Calculations on a (010)-oriented surface of CdZn$_3$O$_4$ (space group Cm) (8.3 Å slab) with PBEsol yield a surface energy of 0.9 J/m². Calculations on a (11$\bar{2}$0)-oriented surface of Al$_2$NP (space group R3m) (3.4 Å slab) with r2SCAN (remark: doubtful: it includes the strain energy of another functional's geometry) yield a surface energy of 0.5 J/m². With PBEsol, we obtain for the (100) surface of Li2PbGeS4 (space group I-42m) (6.5 Å film) a surface energy of 0.4 J/m². With PBEsol, we obtain for a (001)-oriented surface of rocksalt CdO (11.8 Å slab) a surface energy of 0.7 J/m². Experiment gives CdO (Fm-3m) a mean surface energy of 0.5 J/m² (rough surface enthalpy from heat of dissolution of powder, heat of solution calorimetry). With SevenNet-0 (machine-learned potential), we obtain for a (110)-oriented surface of B2 NiMn (4.1 Å slab) a surface energy of 1.7 J/m². With PBE, we obtain for a (001)-oriented surface of FeSi-type RuSi (space group P2$_1$3) (7.1 Å slab) a surface energy of 2.1 J/m². Calculations on a (010)-oriented surface of MgAgN (space group Pnma) (5.4 Å slab) with RPBE yield a surface energy of 1.0 J/m². Calculations on a (11$\bar{2}$0)-oriented surface of AuSbTe$_2$ (space group R3m) (4.1 Å slab) with PET-OMAD-S (machine-learned potential) yield a surface energy of 0.4 J/m². Calculations on a (100)-oriented surface of YNi$_2$B$_2$C (space group I4/mmm) (7.0 Å slab) with rev-vdW-DF2 (remark: doubtful: it includes the strain energy of another functional's geometry) yield a surface energy of 2.5 J/m². Calculations on the (010) surface of Pt2Mo-type VNi2 (space group Immm) (8.8 Å film) with PBE (remark: doubtful: it includes the strain energy of another functional's geometry) yield a surface energy of 2.8 J/m². With rev-vdW-DF2, we obtain for a (100)-oriented surface of In$_2$GaAs$_3$ (space group I$\bar{4}$m2) (4.2 Å slab) (remark: doubtful: it includes the strain energy of another functional's geometry) a surface energy of 0.5 J/m². With PET-MAD-S 1.6 (machine-learned potential), we obtain for a (001)-oriented surface of Ta$_2$TiC$_3$ (space group Immm) (4.7 Å slab) a surface energy of 4.2 J/m². With PBE, we obtain for a (110)-oriented surface of θ-Al$_2$O$_3$ (11.4 Å slab) a surface energy of 1.9 J/m². In the lab, Al2O3 (phase not stated) shows a mean surface energy of 0.905 J/m² (face). With PET-MAD-S 1.6 (machine-learned potential), we obtain for a (100)-oriented surface of orthorhombic RuB$_2$ (7.1 Å slab) a surface energy of 2.9 J/m². Calculations on a (010)-oriented surface of ScAlN$_2$ (space group Pna2$_1$) (3.4 Å slab) with r2SCAN yield a surface energy of 1.7 J/m². With r2SCAN+D3(BJ), we obtain for a (010)-oriented surface of monoclinic Ga$_2$Se$_3$ (12.0 Å slab) (remark: doubtful: it includes the strain energy of another functional's geometry) a surface energy of 0.5 J/m². Calculations on a (110)-oriented surface of ScInN$_2$ (space group P4/mmm) (4.5 Å slab) with PBE (remark: doubtful: it includes the strain energy of another functional's geometry) yield a surface energy of 0.9 J/m². Calculations on a (10$\bar{1}$0)-oriented surface of palladosilicide (Pd$_2$Si) (11.2 Å slab) with PET-MAD-S 1.6 (machine-learned potential) yield a surface energy of 1.6 J/m². With PBE, we obtain for a (110)-oriented surface of TlAs (space group F$\bar{4}$3m) (9.0 Å slab) a surface energy of 0.3 J/m². With PBEsol, we obtain for a (11$\bar{2}$0)-oriented surface of FeCo$_2$Ni$_4$ (space group R$\bar{3}$m) (4.9 Å slab) a surface energy of 2.8 J/m². With r2SCAN+rVV10, we obtain for a (010)-oriented surface of VW$_3$Si$_8$ (space group Immm) (3.9 Å slab) (remark: doubtful: it includes the strain energy of another functional's geometry) a surface energy of 2.7 J/m². Calculations on a (110)-oriented surface of TaCoSb (space group F$\bar{4}$3m) (10.5 Å slab) with PBE yield a surface energy of 1.0 J/m². Calculations on a (110)-oriented surface of zincblende BeS (15.5 Å slab) with WC (remark: doubtful: it includes the strain energy of another functional's geometry) yield a surface energy of 0.9 J/m². Calculations on a (11$\bar{2}$0)-oriented surface of AuCrO$_2$ (space group R$\bar{3}$m) (4.6 Å slab) with vdW-DF-C09 (remark: doubtful: it includes the strain energy of another functional's geometry) yield a surface energy of 1.8 J/m².